| Compound | Symmetry | System | Method | Remark | Result |
|---|---|---|---|---|---|
| CdZnS2 | P3m1, no. 156 | (0001) in-plane biaxial strain of +2% | r²SCAN+D3(BJ) | - | calculated band gap Eg 1.89 eV |
| InGa3AlN5 | R3m, no. 160 | (0001) in-plane biaxial strain of -1.6% | DFT (PBEsol) | - | E(ε) − E(0) 7.621 meV/atom; ⟨σ∥⟩ (tension positive) -6.530 GPa |
| Y3LuB4 | Cm | -0.8% biaxial strain in the (001) plane | MACE-MPA-0 (machine-learned potential) | without LO-TO splitting | maximum zone-center phonon frequency (no LO-TO splitting) 923 cm⁻¹ |
| LaTlSSe | P-6m2 | - | SevenNet-l3i5 (machine-learned potential) | - | volume 31.1 A^3/atom |
| zirconium monogermanide | Cm, no. 8 | pressurized to 3 GPa | hybrid DFT (HSE06) | - | DOS within ~0.2 eV of EF 0.387 states/eV per atom |
| MgCd3SeTe3 | Pmm2, no. 25 | -1% strain applied along the [010] axis | optPBE-vdW | - | calculated smallest direct gap 0.702 eV |
| RbLaSe2 | R-3m | - | DFT (PBEsol) | without LO-TO splitting | maximum zone-center phonon frequency (no LO-TO splitting) 164 cm⁻¹ |
| Mg6SSe2Te3 | Pm, no. 6 | (100) in-plane biaxial strain of +1.2% | r²SCAN+D3(BJ)-ATM | - | calculated smallest direct gap 2.605 eV |